Simulation summary

When the gas-phase ligand exchange Ti(CH3)CpCl2 + Al(CH3)3 → Ti(CH3)2CpCl + Al(CH3)2Cl is calculated with ωB97X-D3(BJ), the length of the new titanium–carbon bond in the first reaction product is 2.07 Å, the Mayer bond order of the new Ti-C bond in the first product is 1.15, the Hirshfeld atomic charge of titanium in product 1 is 0.40 e, the Al-Cl distance (new bond, second product) is 2.11 Å, the Mayer bond order of the new Al-Cl bond in the second product is 1.14 and the Hirshfeld charge on Al in the second product is 0.58 e.
When gaseous Ti(CH2Ph)Cl3⁻ (doublet, anion of: (benzyl)trichlorotitanium) is calculated with ωB97X-D3(BJ), the distance from central Ti to ligand C is 2.120 Å, the minimum center–ligand bond length r(Ti–Cl) is 2.287 Å, the longest Ti(center)–Cl(ligand) distance is 2.302 Å, the smallest C–Ti–Cl bond angle is 102 °, the maximum C–Ti–Cl valence angle is 108 ° and the smallest angle between two Ti–Cl bonds at the same Ti atom is 107 °.
We ran ωB97X-D3(BJ) on the transition state of the gas-phase ligand exchange Ti(CH3)Cl3 + SiH(CH3)3 → TiHCl3 + Si(CH3)4 (singlet path) and found that its r_Ti–C (breaking bond) is 2.22 Å, its Mayer bond order of the scissile titanium–carbon bond is 0.72, its r_Si–H (breaking bond) is 1.68 Å, its Mayer bond order of the scissile silicon–hydrogen bond is 0.35, its r_Ti–H (forming bond) is 1.69 Å and its MBO of the forming Ti–H bond is 0.55.